Computed values

## aqueous [Ag(C2H4NO2)2]⁻, distorted T-shaped, singlet, ligand bound by 2 amine N and 1 carboxyl O; ligand, in any protonation state: glycinate
B3LYP-D4/C-PCM with no outer waters results
bond length from Ag to the ligand's amine N: 2.165 Å
bond length from Ag to the ligand's carboxyl O: 2.852 Å